Computed values

Co₅Ni₂Rh₂ in P1̄; DFT-r2SCAN; resistivity × MFP, worst axis: 9.58 ×10⁻¹⁶ Ω m²; transport spin polarisation: 52 %
Ba₄Ir₃O₁₀ in Cmce; DFT-r2SCAN; interband imaginary permittivity ε″ at 3 eV: 1.7; interband imaginary permittivity ε″ at 5 eV: 3.7
NbW2Te2Se4 in P3m1; r2SCAN+rVV10; total magnetic moment per atom: 0.09 μ_B/atom
CoBiSb in Pmn21; DFT-r2SCAN; magnitude of the Bi quadrupole coupling constant: 451 MHz; highest Bi NQR frequency: 74.8 MHz; electric field gradient V_zz at Sb: -21.1 ×10²¹ V/m²; asymmetry parameter η of the Sb EFG tensor: 0.09; magnitude of the Sb quadrupole coupling constant: 277 MHz; highest Sb NQR frequency: 82.9 MHz